DFT results

We ran PET-OMat-S (machine-learned potential) on neutral V_Ge (site 3 of 3) in SnGe3Si2N8 (Pm) (28-atom supercell, elemental reference states) and found that its formation energy E_f is 8.6 eV.

We ran DFT-PBE on the B2 ScAg(110) surface (7.3 Å slab) and found that its E_surf is 1.1 J m⁻².

We ran DFT-PBEsol on the (11-20) surface of NiGe (R-3m) (5.6 Å film) and found that its E_surf is 1.1 J m⁻².

We ran DFT (LDA) on the ordered PdGe0.5Si0.5(010) surface (Pmc21) (6.3 Å slab) (remark: doubtful: it includes the strain energy of another functional's geometry) and found that its E_surf is 1.9 J m⁻².